DFT results

Q: What does optB88-vdW//rev-vdW-DF2 give for CH3OH adsorbed on Rh(111) precovered with 6.0 Cl per nm² (1.01 nm² cell) (remark: the same calculation in rev-vdW-DF2 missed its lab check on clean surfaces)?
A: The surface binding energy of the adsorbate, Eb (negative if bound) is -0.85 eV and the E_ads − E_ads(clean surface), positive if weaker is -0.16 eV.

Q: What does r2SCAN ΔSCF on r2SCAN+rVV10 geometries give for an In atom (in C2H6In; bonded to 2 C, and to 2 Al of the surface) of reacted InMe3 (split into C2H6In (on Al) and CH3 (on Al)) on bare Al(111) (coverage 0.91 per nm²) (remark: its lab check passed, but had no case like this; its calibration, in a metal, may not carry over; other products may be lower)?
A: The binding energy of the In 3d5/2 photoemission line (zero at the Fermi level, calibrated using one measured line) is 443.79 eV.

Q: What does a collision-limit estimate on ωB97M(2)//PBE0-D3(BJ) give for the gas-phase reaction Hf(NMe2)3(acac) → Hf(NMe2)2(acac) + NMe2 (acac: acetylacetonato) (remark: not checked against measurements)?
A: The log10 of the upper limit to the high-pressure-limit rate constant (s⁻¹) at 200 °C is -15.7, the log10 of the upper limit to the high-pressure-limit rate constant (s⁻¹) at 300 °C is -9.5 and the log10 of the upper limit to the high-pressure-limit rate constant (s⁻¹) at 400 °C is -5.1.

Q: What does r2SCAN-D4//PBE0-D3(BJ) give for the gas-phase reaction W(OEt)6 + H2O → W(OH)(OEt)5 + EtOH (remark: not checked against measurements)?
A: The reaction enthalpy at 298 K is 15.0 kJ/mol.

Q: What does r2SCAN+rVV10 give for one Kr atom in non-crystalline SiO₂ of normal mass density from a bond-switching simulation (most stable site in a single supercell, center 3.25 Å from the nearest unperturbed host atom, shortest guest–host distance d(Kr–O) = 3.27 Å, static) (remark: the glass is a bond-switching model)?
A: The rigid-host harmonic ω_max of the guest is 60 cm^-1, the rigid-host harmonic frequency ω of guest mode 2 (in descending order of frequency) is 30 cm^-1 and the harmonic wavenumber ν̃ of the 3rd highest guest mode in a rigid glass matrix is 20 cm^-1.

Task: estimate the ωB97X-D3(BJ) result for the vapor-phase conversion of MoO₂F₂ and AlH₃ into MoH(O)₂F and AlH₂F by exchange of ligands.
Answer: Mo-H bond length in the first product (bond formed by the reaction) 1.70 Å, Mayer bond order of the new Mo-H bond in the first product 0.93, Hirshfeld stockholder charge on the first product's molybdenum atom 0.97 e, distance between the newly bonded Al and F atoms in the second product 1.66 Å, Mayer bond order of the new Al-F bond in the second product 1.08 and Hirshfeld charge on Al in the second product 0.61 e

Q: What does DFT (r2SCAN) give for a Ti atom (bonded to 6 N at 2.10 to 2.14 Å; 4.2 Å into the electrode from the electrode's outer plane) in a stack of TiN(001)/a-SiO₂/TiN(001) stack with 1.7 extra O atoms per nm² (remark: one small model of the interface)?
A: The ground-state net Bader charge on the titanium atom is 1.81 e.

Q: What does r2SCAN-D4//ωB97X-D3(BJ) give for the IrOF₃⁺ + F + 2e⁻ channel in electron ionization of gaseous IrOF₄ (remark: not checked against measurements)?
A: The thermochemical reaction threshold ΔE(0 K) is 13.95 eV.

Q: What does DFT (PBEsol) give for the band of the rock of CH2 bonded to C and N (mixed with the rock of CH3 bonded to C; rock of CH3 bonded to N; the higher in wavenumber of 2 such; 2 modes per cell) at the reacting site after the step Ge-H* + Hf(NEtMe)4 → Ge-Hf(NEtMe)3* + HNEtMe on H-terminated Ge(100)-(2×1) (one H per dimer atom) (1.3 nm² supercell) (remark: not checked against measurements; the product may have lower forms)?
A: The per-cell infrared absorption intensity for light polarized normal to the surface is 2.9 km/mol.

Task: estimate the LC-ωPBE-D3(BJ)/SMD//B3LYP-D4 with no outer waters result for 1:1 complex formation in water (Sb(OH)₃ + C₂H₅NO₂ ⇄ Sb(C₂H₄NO₂)(OH)₂(H₂O)) (ligand, in any protonation state: glycinate) (remark: not checked against measurements, and ωB97M-V/SMD's mean absolute error on binding constants is 8.1 log units).
Answer: log10(Keq) at T = 25 °C -3.3

Q: What does rev-vdW-DF2//r2SCAN+rVV10 give for the reaction HfCl4 → HfCl3* + Cl* at a full inhibitor layer of butanal (bound by butanal → C4H7O* + ½ H2; 4.0 per nm²), less one molecule per cell, on bare tungsten(110) (1.48 nm² surface unit cell) (remark: not checked against measurements)?
A: The TS energy relative to separated reactants is -1.92 eV, the ETS − EIS, with the adsorbed state as initial state (IS) is 0.05 eV, the shift of the transition-state energy by the inhibitor, inhibited less uninhibited surface, each at its best site is 0.70 eV and the energy of the adsorbed products relative to the separated reactants is -2.27 eV.

Task: estimate the r2SCAN on r2SCAN+rVV10 geometries result for a dopant–vacancy pair (Mn on Ti, vacancy on O) at the 180° domain wall parallel to (100) in tetragonal PbTiO₃ (with a and b clamped to SrTiO3, charge 0, defect at (0.5, 0.5, 0.5) and (0.5, 0, 0.5) of the non-polar parent's cell, one defect per 65 Å² of wall) (remark: not checked against measurements).
Answer: binding energy of the defect to the domain wall, positive for attraction 0.469 eV and absolute value of the defect energy difference between the two domains 0.001 eV

Q: What does transition-state theory on rev-vdW-DF2//r2SCAN+rVV10 give for (cyclopentadienyl)tris(dimethylamido)hafnium adsorbed on a full inhibitor layer of trichloro(propyl)silane (bound by Si(nPr)Cl3 → SiC3H7Cl* + 2 Cl*; 1.3 per nm²) on bare Ru(0001) (1.57 nm² cell) (remark: not checked against measurements; with estimated vibrations)?
A: The Arrhenius activation energy of molecular desorption at 250 °C is 2.41 eV, the base-10 logarithm of the rate constant for desorption of the intact molecule in s⁻¹ at 150 °C is -4.8, the base-10 logarithm of the rate constant for desorption of the intact molecule in s⁻¹ at 250 °C is 0.7 and the base-10 logarithm of the rate constant for desorption of the intact molecule in s⁻¹ at 350 °C is 4.4.

Q: What does DFT (LDA) give for Ruddlesden-Popper Ca3Ti2O7 ((001) film at 0% biaxial strain, space group Cmc21, the ideal Ruddlesden-Popper cell's axes a ≤ b) (remark: the same calculation in PBEsol on the r2SCAN+rVV10 structure missed its lab check)?
A: The ε∞,aa is 5.55, the b-axis optical permittivity is 5.55 and the clamped-ion dielectric constant in the c direction is 5.27.

Task: estimate the transition-state theory on r2SCAN+rVV10 result for one Ru adatom on the Cu(110) surface biaxially compressed by 1.5% (remark: not checked against measurements; the prefactor is assumed, and may be tenfold off).
Answer: hopping rate per path in the easiest direction at 25 °C 8.5e+06 s⁻¹, hopping rate per path in the easiest direction at 100 °C 1.2e+08 s⁻¹, hopping rate per path in the easiest direction at 250 °C 2.6e+09 s⁻¹ and hopping rate per path in the easiest direction at 400 °C 1.4e+10 s⁻¹

Task: estimate the transition-state theory on rev-vdW-DF2//r2SCAN+rVV10 result for (dimethylamino)dimethyl(octyl)silane adsorbed on amorphous Al2O3 with 7.2 OH per nm² (2.22 nm² cell, gas at 10 Pa) (remark: not checked against measurements; crowded by its periodic images; one patch of a glass that a learned potential made; the slab has a lower form).
Answer: log10 of the equilibrium fractional coverage of the molecular (non-dissociated) precursor state at 250 °C, ignoring its reactions -5.4